Simulation summary

Formula  Case  Functional  Remark  Result
HfF4(100)  top Hf atom (originally bonded to 6 F) carrying 1 THF, 1.52 nm² cell  r²SCAN+rVV10  -  Bader partial charge on the hafnium atom 2.91 e; total ligand charge by Bader partitioning 0.13 e; Hf atom outward displacement 0.09 Å; shortest Hf–surface bond length 2.07 Å; residual coordination number of the Hf atom to the surface 5
a shorted capacitor of wurtzite GaN (0001) between Ni(111) electrodes  8 cation planes thick, fcc Ni strained to fit the film, abrupt single-domain model, planes counted from the interface that the polarization points away from  r²SCAN+rVV10  not checked against measurements  out-of-plane polar displacement of cations relative to anions in cation layer 1 0.66 Å; out-of-plane polar displacement of cations relative to anions in cation layer 2 0.64 Å; out-of-plane polar displacement of cations relative to anions in cation layer 3 0.65 Å; out-of-plane polar displacement of cations relative to anions in cation layer 4 0.65 Å; out-of-plane polar displacement of cations relative to anions in cation layer 5 0.65 Å; out-of-plane polar displacement of cations relative to anions in cation layer 6 0.65 Å